Calculated properties

formula & system & method & remark & result \\
\hline
the reaction SiCl3CH3* → SiCl2CH3* + Cl* on Si/Ti-terminated C54-TiSi2(131) (axes a < b < c) & - & optB88-vdW//rev-vdW-DF2 & the same calculation in rev-vdW-DF2 missed its lab check & activation barrier from the adsorbed reactant 0.26 eV; energy of the transition state relative to the gas-phase reactant -0.78 eV \\
reaction Al(N(CH3)2)Br* → Al(N(CH3)2)* + Br* on Al-terminated D023-ZrAl3(110) & - & r2SCAN+rVV10//rev-vdW-DF2 & the same calculation in rev-vdW-DF2 missed its lab check & activation barrier from the adsorbed reactant 0.62 eV \\
reaction Ir(cod)(Cp)* → Ir(cyclo[CCH2CH2CHCHCH2CH2CH])(Cp)* + H* on Ir(211) precovered with 5.5 H per nm² & 1.82 nm² cell, cod: 1,5-cyclooctadiene & optB88-vdW//rev-vdW-DF2 & the same calculation in rev-vdW-DF2 missed its lab check on clean surfaces' barriers; an adsorbate's ring lies on the surface, and has nearly left its metal; the barrier may be far too high, as the path may not begin at the reactant's lowest pose & activation barrier from the adsorbed reactant 0.58 eV \\
elementary step HI* → H* + I* on the (100) surface of CoSi terminated by both Co and Si, pre-covered with 6.0 I per nm² & surface cell area 1.17 nm² & optB88-vdW//rev-vdW-DF2 & the same calculation in rev-vdW-DF2 missed its lab check on clean surfaces' barriers & activation barrier from the adsorbed reactant 0.73 eV; reverse activation barrier from the separately adsorbed products 0.75 eV; energy of the transition state relative to the gas-phase reactant 0.38 eV \\
reaction Si3H8* → SiH3SiH2* + SiH3* on Si-terminated tetragonal WSi2(112) precovered with 4.0 N(CH3)2 per nm² & surface cell area 1.24 nm² & RPBE//rev-vdW-DF2 & the reactant is unbound in this method, so this means little & activation barrier from the adsorbed reactant 3.18 eV \\
the reaction AlH3(N(CH3)3)* → AlH2(N(CH3)3)* + H* on Al-terminated Al3Ta(110) precovered with 7.2 Br per nm² & 1.4 nm² cell & rev-vdW-DF2 & this method missed its lab check on clean surfaces' barriers; the surface itself rearranges; the layer has a lower arrangement that the search missed; may include a further rebuilding of the surface & activation barrier from the adsorbed reactant 0.74 eV \\
CH3CH2OH* → CH3CHOH* + H* on Rh(111) precovered with 1.3 hfac nm⁻² & 1.57 nm² cell, hfac: hexafluoroacetylacetonate & optB88-vdW//rev-vdW-DF2 & the same calculation in rev-vdW-DF2 missed its lab check on clean surfaces' barriers & activation barrier from the adsorbed reactant 0.93 eV; reverse activation barrier from the separately adsorbed products 0.79 eV \\
the reaction Ni(tmeda)Cl2* → Ni(CH3N(CH2)CH2CH2N(CH3)CH3)Cl2* + H* on Ni/Si-terminated NiSi(111) precovered with 7.8 Ni per nm² & 1.54 nm² cell, tmeda: tetramethylethylenediamine & r2SCAN+rVV10//rev-vdW-DF2 & the same calculation in rev-vdW-DF2 missed its lab check on clean surfaces' barriers; an adsorbed state may be short-lived; it may split as it lands; may be bound too weakly, as this method favours another spin & activation barrier from the adsorbed reactant 0.92 eV \\